First-principles data

| formula | symmetry | case | theory | remark | result |
|---|---|---|---|---|---|
| scheelite-type hafnium germanate | - | - | DFT-r2SCAN | - | mean electronic relative permittivity 4.338; long-wavelength refractive index (mean over directions) 2.083; birefringence (extraordinary less ordinary index) -0.059 |
| trigonal ordered Al0.5Ga0.5SiO3 | P31m, trigonal | - | DFT-r2SCAN | - | mean electronic relative permittivity 3.128; long-wavelength refractive index (mean over directions) 1.769; birefringence (extraordinary less ordinary index) 0.016 |
| triclinic GaAg2BSSe3 | P1, triclinic | - | DFT-PBEsol | doubtful | mean electronic relative permittivity 9.192; long-wavelength refractive index (mean over directions) 3.032 |
| monoclinic NbLaBa2O6 | C2/m, monoclinic | - | SG4 | - | mean electronic relative permittivity 4.914; long-wavelength refractive index (mean over directions) 2.217 |
| monoclinic AgLu3O6 | P2/m, monoclinic | - | DFT-PBEsol | doubtful | mean electronic relative permittivity 6.026; long-wavelength refractive index (mean over directions) 2.455 |
| orthorhombic Bi2Sr2O7 | Imma, orthorhombic | - | r²SCAN+D4 | doubtful | mean electronic relative permittivity 4.856; long-wavelength refractive index (mean over directions) 2.204 |
| cubic ordered NaCl0.75Br0.25 | Pm-3m, cubic | - | r²SCAN+D3(BJ) | - | mean electronic relative permittivity 2.513; long-wavelength refractive index (mean over directions) 1.585; birefringence (extraordinary less ordinary index) 0.000 |
| trigonal silver dicyanamide (AgC2N3) | - | shear strain of +6.75% between the [0001] and [11-20] directions | DFT-PBEsol | - | mean electronic relative permittivity 4.025; long-wavelength refractive index (mean over directions) 2.006 |
| monoclinic ordered LiSn0.5Ge0.5SeS | Cm, monoclinic | - | DFT-PBEsol | - | mean electronic relative permittivity 9.025; long-wavelength refractive index (mean over directions) 3.004 |
| TeSO6 | R-3 | on the lattice of TeSeO6 | DFT (LDA) | doubtful | mean electronic relative permittivity 7.184; long-wavelength refractive index (mean over directions) 2.680 |
| triclinic TeS | P1, triclinic | - | DFT-PBEsol | doubtful | mean electronic relative permittivity 21.87; long-wavelength refractive index (mean over directions) 4.676 |
| monoclinic Ca3AlGa2Si2NbO14 | C2, monoclinic | +1% strain applied along the [100] axis | r²SCAN+D3(BJ)-ATM | - | mean electronic relative permittivity 3.284; long-wavelength refractive index (mean over directions) 1.812 |